Task: estimate the PBEsol, harmonic result for Ni$_{4}$H$_{3}$ (space group I-42m, #121) (element: H).
Answer: PBEsol frequency of the lowest zone-center optical mode (imaginary given as negative) 123 cm^-1, PBEsol maximum zone-center phonon frequency without the nonanalytic term 1548 cm^-1, PBEsol-calculated frequency of the lowest-lying cell-doubling phonon (negative for an unstable mode) 58 cm^-1, most negative imaginary-mode wavenumber calculated with the PBEsol functional (0 if none) 0 cm^-1, maximum lattice vibrational frequency at the PBEsol level 1548 cm^-1 and average phonon frequency (PBEsol) 635 cm^-1

Task: estimate the linear response in r²SCAN result for Zr4N3S (space group P63/mmc).
Answer: λ 0.59

Task: estimate the HSE06 result for Cs$_{2}$ZrO$_{2}$F$_{2}$ (space group I4/mmm, #139).
Answer: calculated minimum vertical gap between the valence and conduction bands 5.15 eV

Task: estimate the r²SCAN+rVV10 result for CsBaSb (space group Pnma, #62).
Answer: mass per unit volume 4.59 g/cm3, formation energy ΔE$_{cp}$ relative to the most competing phases -42 meV/atom and E$_{coh}$ per atom 2.95 eV atom⁻¹